Simulation summary

At the GGA-PBEsol level, tetragonal As₂CsRh₂ (I4/mmm, no. 139) shows a N(E) within ~0.2 eV of EF of 0.305 states/eV per atom.
According to PET-OMat-S (machine-learned potential), platinum replacing copper in cubic BiCu₄Mg (F4̄3m, no. 216) (1 out of 16) has a substitutional energy of -0.89 eV.
At the HSEsol level, monoclinic AgCuSb₂ (Pm, no. 6) shows a computed bandgap energy of 0.00 eV.
At the GGA-PBEsol level, TaNb2Co9 (P4/mmm) shows a cell parameter a of 3.588 Å and a unit-cell edge length c of 10.76 Å.
According to r²SCAN, gallium replacing germanium in orthorhombic Bi₂Ge₂MgPt₇ (Fmmm, no. 69) (1 out of 4) has a cell parameter a of 5.584 Å, a lattice parameter b of 5.584 Å, a unit-cell edge length c of 30.31 Å, an average distance from the impurity site to the 5 nearest atoms of 2.514 Å and a change in cell volume per atom of 0.027 %.
According to TM, ruthenium replacing aluminum in D0c AlPt₃ (1 out of 8) (remark: doubtful: it includes the strain energy of another functional's geometry) has a substitutional energy of 3.57 eV.
At the SevenNet-l3i5+D3(BJ) (machine-learned potential) level, a neutral aluminum self-interstitial in triclinic Al₃As₅In₃P (P1, no. 1) (supercell size: 36 atoms, reference: pure elements) shows an E_form of 1.75 eV.
At the r²SCAN level, S substituting for F (site 1 of 3) in BaBOF3 (P21/c) (1 in 24) (remark: doubtful: the cell isn't fully relaxed) shows a M_tot per cell of 1 μ_B and a largest atomic spin magnetic moment of 0.451 μ_B.
According to HSE, hexagonal Si₂V(112̄0) (slab thickness = 5.3 Å) has a N(E) within ~0.2 eV of EF of 0.336 states/eV per atom.
At the HSE level, selenium replacing tellurium in stannite-type CdCu₂SiTe₄ (1 out of 16) shows a computed largest gap near EF of 1.244 eV and a computed energy separation between the highest filled and lowest empty states of 1.244 eV.
According to r²SCAN, gold replacing silicon in tetragonal O₂Si (I4̄2d, no. 122) (1 out of 16) has a substitutional energy of 12.58 eV.
According to HISS, orthorhombic ClLaSe(100) (Pnma, no. 62) (slab thickness = 7.5 Å) has a computed Eg (direct) of 3.000 eV.
According to PBEsol+DMFT, Zr5RuFe4 (P4/mmm) has a computed bandgap energy of 0.00 eV.
At the PET-OMat-S (machine-learned potential) level, tetragonal NiV (P4/mmm, no. 123) shows an enthalpy of formation of -0.19 eV atom⁻¹.
At the HSE12 level, tetragonal Rh₃Ti₂(001) (I4/mmm, no. 139) (slab thickness = 14.9 Å) (remark: doubtful: it includes the strain energy of another functional's geometry) shows a surface energy σ of 1.67 J m-2.
According to r²SCAN, chlorine replacing oxygen in hexagonal BaCF₂MnO₃ (P6₃/m, no. 176) (1 out of 18) has a substitutional energy of 4.91 eV.